Simulation summary

| crystal | symmetry | functional | ω_max(Γ) without LO-TO splitting [cm⁻¹] | wavenumber of the most intense Raman band in the 120–400 cm⁻¹ region [cm⁻¹] | differential Raman cross-section per unit volume of the most intense peak between 120 and 400 cm⁻¹ [10⁻⁹ per cm and steradian] | total Raman scattering efficiency in the 120–400 cm⁻¹ range (excluding LO modes) [10⁻⁹ per cm and steradian] | area of the dominant Raman band in the 120–400 cm⁻¹ window normalised to the whole-spectrum area [%] |
|---|---|---|---|---|---|---|---|
| BiIO2Sr | Cmcm, no. 63 | r2SCAN meta-GGA | 537 | 167 | 139.2 | 463.2 | 11 |
| BeCsO4V | F-43m, no. 216 | r2SCAN+rVV10 | 983 | 353 | 212.1 | 212.1 | 37 |